{"compound": "orthorhombic As5Ga2In4Sb", "space_group": "Pmm2", "method": "r2SCAN meta-GGA", "incompressibility [GPa]": 58}
{"compound": "orthorhombic cesium zirconium sulfide CsZr14S12", "space_group": "Cmmm", "method": "r2SCAN meta-GGA", "incompressibility [GPa]": 76}
{"compound": "orthorhombic As2Ge", "space_group": "Pnnm", "method": "r2SCAN meta-GGA", "incompressibility [GPa]": 63}
{"compound": "Li4Ho5Ni4Ge6", "space_group": "P4/mbm", "method": "r2SCAN meta-GGA", "incompressibility [GPa]": 87}